Simulation summary

Task: estimate the HSE06 result for Ga$_2$AlN$_2$As (space group P3m1).
Answer: electronic density of states near the Fermi level (within about 0.2 eV) 0.093 states/eV per atom

Task: estimate the LDA (VWN) result for TiVInC (space group P63mc).
Answer: electronic density of states near the Fermi level (within about 0.2 eV) 0.609 states/eV per atom

Q: What does PBEsol give for K$_2$MgCoH$_6$ (space group P$\bar{3}$m1)?
A: The electronic density of states near the Fermi level (within about 0.2 eV) is 0.288 states/eV per atom, the arithmetic mean of the Voigt and Reuss shear moduli is 15.69 GPa, the polycrystalline Young's modulus (Hill) is 38.19 GPa, the second-order elastic constant C$_{11}$ is 36.88 GPa, the second-order elastic constant C$_{12}$ is 12.78 GPa and the second-order elastic constant C$_{13}$ is 1.41 GPa.

Task: estimate the r2SCAN result for PdAu5Cu4 (space group Cmmm).
Answer: electronic density of states near the Fermi level (within about 0.2 eV) 0.260 states/eV per atom, arithmetic mean of the Voigt and Reuss shear moduli 40.08 GPa, polycrystalline Young's modulus (Hill) 110.9 GPa, Voigt-Reuss-Hill Poisson ratio ν$_{VRH}$ 0.384, aggregate compressional wave velocity V$_P$ 3.757 km/s and polycrystalline shear wave velocity 1.633 km/s

Q: What does PBEsol give for LuBiO$_2$ (space group R$\bar{3}$m) (+0.75% uniaxial strain along [0001])?
A: The electronic density of states near the Fermi level (within about 0.2 eV) is 0.132 states/eV per atom, the E$_{strained}$ − E$_{unstrained}$ is 0.651 meV atom⁻¹ and the stress along the uniaxial loading direction (positive for tension) is 1.789 GPa.

Task: estimate the LDA result for Pt$_2$ZnPb$_2$ (space group P$\bar{3}$m1) (on the lattice of Pt2ZnGa2).
Answer: electronic density of states near the Fermi level (within about 0.2 eV) 0.446 states/eV per atom

Task: estimate the GW (G0W0@PBEsol) result for hexagonal close-packed Al (+5.4% shear strain between [0001] and [11-20]).
Answer: electronic density of states near the Fermi level (within about 0.2 eV) 0.408 states/eV per atom and average v$_F$ 14.14 10⁵ m/s

Q: What does LDA give for SrAlO3 (space group Pm-3m) (on the lattice of SrFeO3)?
A: The electronic density of states near the Fermi level (within about 0.2 eV) is 0.772 states/eV per atom.

Task: estimate the r2SCAN-L result for TaRhCoPt (space group Pmmm) (+1% uniaxial strain along [001], other dimensions held).
Answer: electronic density of states near the Fermi level (within about 0.2 eV) 0.330 states/eV per atom, average v$_F$ 3.888 10⁵ m/s, spin polarization ratio near the Fermi energy -67.90 % and highest spin moment of any atom 0.935 μB

Q: What does MVS give for Ru$_2$Ni$_3$Al$_3$Si$_2$ (space group Amm2) (+2% biaxial strain in the (001) plane)?
A: The electronic density of states near the Fermi level (within about 0.2 eV) is 0.318 states/eV per atom.

Q: What does WC give for Ba2ZnAsBi (space group Cmc21)?
A: The electronic density of states near the Fermi level (within about 0.2 eV) is 0.220 states/eV per atom.

Task: estimate the PBEsol result for alpha-MoB (+3% uniaxial strain along [001]).
Answer: electronic density of states near the Fermi level (within about 0.2 eV) 0.346 states/eV per atom, E$_{strained}$ − E$_{unstrained}$ 12.82 meV atom⁻¹ and stress along the uniaxial loading direction (positive for tension) 12.99 GPa

Task: estimate the SCAN+rVV10 result for MoTeSe (space group Pmn2$_1$).
Answer: electronic density of states near the Fermi level (within about 0.2 eV) 0.271 states/eV per atom

Task: estimate the HSE06 result for Mg$_3$Pt$_3$Zn$_2$ (space group Immm) (+1.5% biaxial strain in the (001) plane).
Answer: electronic density of states near the Fermi level (within about 0.2 eV) 0.222 states/eV per atom

Q: What does rev-vdW-DF2 give for Pd$_2$Ga$_3$ (space group P6$_3$/mmc) (on the lattice of Pd2Sn3) (remark: doubtful)?
A: The electronic density of states near the Fermi level (within about 0.2 eV) is 0.493 states/eV per atom.

Q: What does PBEsol give for Cu$_2$InGa$_4$ (space group C2/m) (+3% biaxial strain in the (100) plane)?
A: The electronic density of states near the Fermi level (within about 0.2 eV) is 0.363 states/eV per atom and the mean in-plane normal stress in the tension-positive convention is 2.274 GPa.

Task: estimate the LDA result for PdPt$_4$ (space group C2/m) (-1% uniaxial strain along [010]).
Answer: electronic density of states near the Fermi level (within about 0.2 eV) 1.894 states/eV per atom

Task: estimate the PBEsol+SOC result for TiNi$_3$SiGe (space group P$\bar{6}$m2).
Answer: electronic density of states near the Fermi level (within about 0.2 eV) 0.718 states/eV per atom

Q: What does PBEsol give for Sc$_4$PTe$_4$ (space group I4/m)?
A: The electronic density of states near the Fermi level (within about 0.2 eV) is 0.380 states/eV per atom.

Task: estimate the LDA result for Zr$_2$C$_3$ (space group Cmcm).
Answer: electronic density of states near the Fermi level (within about 0.2 eV) 0.181 states/eV per atom

Q: What does HSE06 give for AgCu7 (space group Fm-3m)?
A: The electronic density of states near the Fermi level (within about 0.2 eV) is 0.232 states/eV per atom.

Task: estimate the LDA result for rhombohedral P (+0.5% uniaxial strain along [1-100]).
Answer: electronic density of states near the Fermi level (within about 0.2 eV) 0.180 states/eV per atom and average v$_F$ 6.319 10⁵ m/s

Q: What does r2SCAN give for BaGe$_2$ (space group P6/mmm)?
A: The electronic density of states near the Fermi level (within about 0.2 eV) is 0.494 states/eV per atom, the average v$_F$ is 5.404 10⁵ m/s and the ΔE (vs. I41/amd phase) is 45.42 meV atom⁻¹.

Task: estimate the LDA result for BaCu$_4$As$_2$ (space group R$\bar{3}$m).
Answer: electronic density of states near the Fermi level (within about 0.2 eV) 0.250 states/eV per atom